r2SCAN+rVV10 gives Ca2C3 (space group C2/m) a net magnetic moment of 0.00 μB per atom.